First-principles data

compound, space group, case, method, result
LaCuSi, P-6m2, on the lattice of LaZnSi, DFT (r2SCAN), spin polarization ratio near the Fermi energy 44.70 %; maximum site-projected spin moment 0.079 Bohr magnetons
YPt₃B₂, P6/mmm, -, r2SCAN-L, mean density of states in a window of roughly ±0.2 eV centred on E_F 0.624 states/eV per atom
Ti₄ZrN₄, I4/m, -3% biaxial strain parallel to (001), hybrid DFT (HSE06), energy relative to the unstrained structure 33.59 meV/atom; average in-plane stress (σ_xx + σ_yy)/2 (tensile > 0) -16.66 GPa
HgSbO₂F, P2₁/m, -, rVV10, calculated band gap 1.18 eV